Ba2LaTaO6 (R-3), Fe substituting for Ta, 1 in 4 by RS-DDH => calculated widest gap near the Fermi level 2.944 eV, calculated gap between filled and empty levels 2.944 eV, net spin moment of the cell 3 μB, largest spin moment on one atom 2.910 μB
HfSnPtSe$_{6}$, vanadium substitutional on tin in a sheet, 1 out of 4 by HISS (remark: doubtful: the cell isn't fully relaxed) => ionization energy 6.44 eV